Calculated properties

- Cs3Mo2F9 (R3m): PBE magnetic moment 0.00 μB per atom